Simulation summary

Q: What does PBEsol give for the (110) surface of InGaP2 [Pmn21] (7.1 Å film)?
A: The electron affinity χ is 3.47 eV.

Task: estimate the PBEsol result for AuCdP3 [C2/m, no. 12] (remark: doubtful: the cell and its end members may not have kept one structure).
Answer: enthalpy of mixing ΔH_mix from the C2/m end members Au2P3 and Cd2P3 -33.86 meV per atom